| Compound | Space group | Case | Theory | Result |
|---|---|---|---|---|
| germanium (Ge) | - | (111)-oriented surface, 16.4 Å film, hydrogen-capped | PBEsol | ionization energy 4.32 eV |
| cinnabar-type HgSe | P3121 | (10-10) surface, 6.2 Å film | r2SCAN | γ_surf 0.33 J m⁻² |